DFT results

- Co2 Na7 O6 (C2/c): PBE+U spin magnetic moment of Co 2.45 μB, spin magnetic moment of O 0.24 μB